Computed values

Crystal & Space group & Method & Result \\
\hline
FeOCl & Pmmn, no. 59 & r²SCAN+rVV10 & exfoliation energy per unit area 15.0 meV Å⁻² \\
HgSb2S4 & C2/m, no. 12 & r²SCAN+rVV10 & exfoliation energy per unit area 20.1 meV Å⁻²; exfoliation energy excluding the vdW contribution 8.2 meV Å⁻² \\
RhTeCl & C2/m, no. 12 & r²SCAN+rVV10 & exfoliation energy per unit area 19.0 meV Å⁻² \\
Nb2Se & P4/nmm, no. 129 & optB86b-vdW & exfoliation energy per unit area 34.1 meV Å⁻² \\
Ca2FeO3Br & P4/nmm & r²SCAN+U+rVV10 & exfoliation energy per unit area 18.1 meV Å⁻² \\
BiMgAsTe4 & P21/m, no. 11 & r²SCAN+rVV10 & exfoliation energy per unit area 42.3 meV Å⁻²; exfoliation energy excluding the vdW contribution 25.7 meV Å⁻² \\
ZrTe5 & Cmcm & r²SCAN+rVV10 & exfoliation energy per unit area 16.5 meV Å⁻²; exfoliation energy excluding the vdW contribution 3.6 meV Å⁻² \\
ZrTe3 & P21/m & r²SCAN+rVV10 & exfoliation energy per unit area 23.2 meV Å⁻²; exfoliation energy excluding the vdW contribution 6.9 meV Å⁻² \\
GdHCl & R-3m, no. 166 & r²SCAN+rVV10 & exfoliation energy per unit area 13.7 meV Å⁻² \\
La2PBr2 & R-3m, no. 166 & vdW-DF3-opt2 & exfoliation energy per unit area 13.6 meV Å⁻² \\
GeS & P-3m1 & r²SCAN+D4 & exfoliation energy per unit area 14.5 meV Å⁻² \\
Ga2Al3Ge3Te4 & R-3m, no. 166 & r²SCAN+rVV10 & exfoliation energy per unit area 16.8 meV Å⁻² \\